First-principles data

| Formula | Symmetry | Method | Formation enthalpy [eV atom⁻¹] |
|---|---|---|---|
| Ce₂Pt₃ZnSi₄ | P-4m2 | r²SCAN | -1.05 |
| LiMg₆InO₈ | P4/mmm | r²SCAN | -2.69 |